Calculated properties

HSE06+D3 gives MgTe (magnesium telluride) (F-43m) a net magnetization of 0.00 Bohr magnetons per atom.